With r2SCAN meta-GGA, we obtain for Na5Ag3Se4 (P-43m) a m_h* (harmonic average over directions) of 0.391 m0 and an energy relative to the composition-weighted average of Na2Se and Ag2Se in their Fm-3m forms of -5.524 meV per atom.

With PBE+D3, we obtain for the Se_{Sb}^0 defect (site 2 of 3) in BiSb3SeTe5 (No. 8) (30-atom host supercell, chemical potentials taken from the elemental phases) (remark: doubtful: it includes the strain energy of another functional's geometry) a defect formation energy of 1.22 eV.